Calculated properties

ordered CdTe0.75Se0.25(010) [Pmm2] was studied in r²SCAN+rVV10, where its semi-local DFT electron affinity (EA) equals 4.55 eV and its ionisation potential from a semi-local functional equals 5.53 eV.
Be2Ge2As3P(11-1) [C2] was studied in r²SCAN+rVV10, where its semi-local DFT electron affinity (EA) equals 4.35 eV and its ionisation potential from a semi-local functional equals 5.24 eV.
The (110) surface of Ag2SeF6 [P42/mnm] was studied in r²SCAN+rVV10, where its semi-local DFT electron affinity (EA) equals 3.37 eV and its ionisation potential from a semi-local functional equals 6.30 eV.
Within r²SCAN+rVV10, the (001) surface of CuAl2AsSe2 [I-4m2] is found to have a semi-local DFT electron affinity (EA) of 3.61 eV and an ionisation potential from a semi-local functional of 4.83 eV.
Within r2SCAN meta-GGA, the (100) surface of YVO4 [I41/amd] is found to have a semi-local DFT electron affinity (EA) of 4.52 eV and an ionisation potential from a semi-local functional of 7.96 eV.
Within r2SCAN meta-GGA, Ca2MoO4(001) [Pbca] is found to have a semi-local DFT electron affinity (EA) of 1.55 eV and an ionisation potential from a semi-local functional of 2.04 eV.
Within r²SCAN+rVV10, K6Si2O7(10-2) [P21/c] is found to have a semi-local DFT electron affinity (EA) of -0.42 eV and an ionisation potential from a semi-local functional of 3.83 eV.
MgV2O5(011) [Cmcm] was studied in r²SCAN+rVV10, where its semi-local DFT electron affinity (EA) equals 4.45 eV and its ionisation potential from a semi-local functional equals 6.09 eV.